La2AlGaO6 [R-3] was studied in MACE-MPA-0 (machine-learned potential), where its mixing energy relative to LaGaO₃ and LaAlO₃ in the R3̄c structure equals 3.048 meV per atom.